Hf6Zn5Ga in Immm, orthorhombic / r²SCAN / Ga 4p PDOS per atom integrated over occupied states 2.7 / Ga 4p-band center vs. EF (occupied states) -3.18 eV
BaFe2(PO4)2 in P1, triclinic / r2SCAN+U shifted to the HSE06 gap / E_onset (direct absorption, α = 1/μm) 3.73 eV / calculated absorption onset relative to the band gap 0.08 eV / E_onset (direct absorption, α = 10/μm) 4.39 eV / α at 589 nm (direct transitions only) 0.00 per μm / limiting efficiency of a 0.5-micrometre-thick solar cell based on the direct absorption spectrum 0.6 %